Within HSE06@PBE, the (100) surface of HfO2 (space group Pca21) (5.2 Å film) is found to have an IP of 8.65 eV. In1 Sb1(110) surface (13.8 Å film) was studied in PBEsol, where its IP equals 4.53 eV. Measurements on it find an ionisation energy of 4.77 eV (single crystal, (110) face, photoelectric threshold). Within PBEsol+D3(BJ), the (111) surface of antifluorite Mg2Sn (space group Fm-3m) (7.8 Å film) is found to have an IP of 3.56 eV. Cs2 Hg1 O2(110) surface (space group I4/mmm) (9.6 Å film) was studied in LDA, where its IP equals 3.88 eV. N1 Na1 O2(100) surface (space group Imm2) (3.5 Å film) was studied in PBE+D2, where its IP equals 5.74 eV. Within HSE06, Lu1 Na1 S2(11-20) surface (space group R-3m) (5.7 Å film) is found to have an IP of 5.18 eV. Within r2SCAN, an atomically thin sheet of Ge1 S1 Se1 is found to have an IP of 6.08 eV. ordered GaP0.5As0.5(11-20) surface (space group P3m1) (7.8 Å film) was studied in HSE06@PBE, where its IP equals 5.72 eV. Within PBE, zincblende InBi(110) surface (7.3 Å film) is found to have an IP of 4.16 eV. A sheet of InSb2S4Cl (space group C2/m) (2 layers) was studied in LDA, where its IP equals 6.12 eV. Within PBE, As2 In5 N1 P2(11-20) surface (space group R3m) (8.3 Å film) is found to have an IP of 5.14 eV. monoclinic AlGaO3(100) surface (space group C2/m) (11.8 Å film) was studied in HSE06@PBE, where its IP equals 8.52 eV. A sheet of TiSnSe4 (space group P21/m) (2 layers) was studied in LDA, where its IP equals 5.71 eV. Within PBE, the (11-20) surface of GeSnSTe (space group R3m) (6.3 Å film) is found to have an IP of 4.75 eV. Within r2SCAN, an atomically thin sheet of Hf2 S6 Ti1 (space group C2/m) (1 layer) is found to have an IP of 6.44 eV. Within WC, an atomically thin sheet of ordered GaTe0.5S0.5 is found to have an IP of 5.50 eV. An atomically thin sheet of Se2 Ti1 was studied in r2SCAN, where its IP equals 6.51 eV. The (0001) surface of α-quartz SiO2 (space group P3221) (9.2 Å film) was studied in HSE06, where its IP equals 9.62 eV. In experiments on SiO2 (amorphous), the ionisation energy is 9.4 eV. Within HSE06@PBE, the (11-20) surface of Mg2SSe (space group R-3m) (9.4 Å film) is found to have an IP of 5.49 eV. Within PBE, the (11-20) surface of La2YLuO6 (space group P3m1) (5.7 Å film) (remark: doubtful: the cell's symmetry or starting geometry may have kept it from a lower structure) is found to have an IP of 3.91 eV. A (10-10)-oriented film of S1 Zn1 (about 10 Å thick) was studied in PW91, where its IP equals 6.07 eV. Within r²SCAN+rVV10, the (001) surface of Sr2HfZrO6 (space group P21/c) (8.8 Å film) is found to have an IP of 6.03 eV. Within PBE0@PBE, ordered Ga0.8Al0.2P(100) surface (space group Imm2) (3.9 Å film) is found to have an IP of 6.52 eV. Cd1 Se1 Te1 Zn1(11-20) surface (space group R3m) (6.6 Å film) was studied in r2SCAN, where its IP equals 5.72 eV.